Computed values

DFT-PBEsol predicts that PbSe2 (space group Pa-3, cubic) has a softest optical mode frequency at q = 0 (negative if unstable) of 13.45 1/cm.

DFT (r2SCAN) predicts that Cu2Pt2La (space group P4/mmm, tetragonal) has a softest optical mode frequency at q = 0 (negative if unstable) of 43.72 1/cm.